First-principles data

* Cr1 F6 Pb1 in R3̄: DFT-r2SCAN (remark: doubtful: the cell isn't fully relaxed) minimum optical phonon frequency ω_min at the Γ point (imaginary modes negative) 83.58 cm-1
* Ba1 Sc1 Zn1 in P4/mmm: PET-MAD-S 1.6 (machine-learned potential) minimum optical phonon frequency ω_min at the Γ point (imaginary modes negative) 44.74 cm-1
* Hf1 Zr4 in Immm: DFT-HSE06 (remark: doubtful: the cells may differ in a second way, such as a distortion that only some of them made, so their differences needn't come from the stated change) minimum optical phonon frequency ω_min at the Γ point (imaginary modes negative) 59.81 cm-1
* MoPd in Pmma: DFT-r2SCAN minimum optical phonon frequency ω_min at the Γ point (imaginary modes negative) 92.39 cm-1
* B2 N1 P1 in P4̄m2: DFT-r2SCAN minimum optical phonon frequency ω_min at the Γ point (imaginary modes negative) 427.9 cm-1
* Sb4 Se3 in R3̄m: r2SCAN+D3(BJ) minimum optical phonon frequency ω_min at the Γ point (imaginary modes negative) 15.70 cm-1
* Mg3 Mo1 N4 in Pmn2₁: PET-OMAD-S (machine-learned potential) minimum optical phonon frequency ω_min at the Γ point (imaginary modes negative) 143.9 cm-1
* Cs1 I1 O6 Sr2 in R3̄: DFT (LDA) minimum optical phonon frequency ω_min at the Γ point (imaginary modes negative) 61.90 cm-1